First-principles data

Crystal & System & Method & Remark & Result \\
\hline
clean Ag(111) & ordered monolayer of the phosphonic acid C8H19O3P (R-PO(OH)2 → RPO3H* + ½ H2, R = octyl), 3.47 molecules per nm², 1 per cell & rev-vdW-DF2 & not checked against measurements & reaction energy per molecule relative to the uncoated surface and gas-phase molecules (negative = favorable) -1.65 eV; area-normalised energy of reaction between the uncoated substrate and the vapour (negative when exothermic) -5.7 eV/nm²; bare-surface work function Φ$_0$ 4.81 eV \\
reaction of [Si(OH)(BH$_3$)(SiH$_3$)$_2$]⁻ with CH$_3$C(O)OOH in water to give [Si(OH)(BH$_3$)(SiH$_3$)(OSiH$_3$)]⁻ and CH$_3$COOH & undissociated molecules at 1 mol/L in pure water, no explicit solvent & PBE0-D3(BJ)/SMD//B3LYP-D4 & checked against only a few measurements & reaction free energy at 25 °C -494.9 kJ mol⁻¹ \\